ordered Mg0.75Cd0.25Br2 (space group R-3m, No. 166)
functional: r2SCAN+rVV10
V/N: 27.2 Å³/atom